We ran DFT (r2SCAN) on the titanium vanadium chromium carbide TiV₂CrC₄ in R3m and found that its D(E) averaged from about 0.2 eV below to about 0.2 eV above EF is 0.491 states/eV per atom.
When the ruthenium germanide Ru₃Ge in P6₃/mmc is calculated with DFT (PBEsol), the D(E) averaged from about 0.2 eV below to about 0.2 eV above EF is 1.488 states/eV per atom.
We ran WC on intermetallic VRh in P4/mmm (pressurized to 12 GPa) and found that its D(E) averaged from about 0.2 eV below to about 0.2 eV above EF is 1.041 states/eV per atom and its mean magnitude of the group velocity on the Fermi surface is 4.576 10⁵ m/s.
When HgGa6Al in P4/mmm (at 10 GPa) is calculated with OFR2 (remark: doubtful), the D(E) averaged from about 0.2 eV below to about 0.2 eV above EF is 0.302 states/eV per atom.
We ran DFT (r2SCAN) on HfTaZr in Imma and found that its D(E) averaged from about 0.2 eV below to about 0.2 eV above EF is 2.055 states/eV per atom.
We ran DFT (r2SCAN) on intermetallic NbRu₂Ni in P4/mmm ((100)-plane biaxial strain: -1.2%) and found that its D(E) averaged from about 0.2 eV below to about 0.2 eV above EF is 0.778 states/eV per atom, its mean magnitude of the group velocity on the Fermi surface is 4.514 10⁵ m/s, its E(ε) − E(0) is 5.586 meV/atom and its average in-plane normal stress (+ tensile, − compressive) is -5.274 GPa.
We ran DFT (PBEsol) on Np1 O1 Se1 in P4/nmm (+2.4% [100] uniaxial strain, lateral dimensions fixed) (remark: doubtful) and found that its D(E) averaged from about 0.2 eV below to about 0.2 eV above EF is 2.026 states/eV per atom and its spin polarization near EF is 99.59 %.
We ran optPBE-vdW on the ruthenium gallium boride Ru₃Ga₂B₂ in Cmmm (+3.6% [001] uniaxial strain, lateral dimensions fixed) and found that its D(E) averaged from about 0.2 eV below to about 0.2 eV above EF is 0.555 states/eV per atom.